Ti2VAu in P4/mmm, Pt replacing Au (Pt_Au), 1 in 8 by DFT (r2SCAN) -> average DOS within approximately ±0.4 eV of the Fermi level 1.088 states/eV per atom
NiSi in Pmmn by OFR2 -> average DOS within approximately ±0.4 eV of the Fermi level 0.278 states/eV per atom
SrAgAl6 in P4/mmm by rMS-RPBEl -> average DOS within approximately ±0.4 eV of the Fermi level 0.276 states/eV per atom
NbO in Pm-3m, W replacing Nb (W_Nb), 4.17% W by BEEF-vdW -> average DOS within approximately ±0.4 eV of the Fermi level 0.458 states/eV per atom
CaAuZn3 in C2/c, neutral Ca monovacancy (V_Ca), 30-atom cell by DFT (PBEsol) -> average DOS within approximately ±0.4 eV of the Fermi level 0.415 states/eV per atom
Y4InGaO in Pm by GAM -> average DOS within approximately ±0.4 eV of the Fermi level 0.748 states/eV per atom
TaW6Mo in Cmmm, Cr substituting for Mo, 1 in 4 by hybrid DFT (HSE06) -> average DOS within approximately ±0.4 eV of the Fermi level 0.312 states/eV per atom
ordered Sn0.1875Ge0.0625Si0.75 in Cm by MS-B86bl -> average DOS within approximately ±0.4 eV of the Fermi level 0.101 states/eV per atom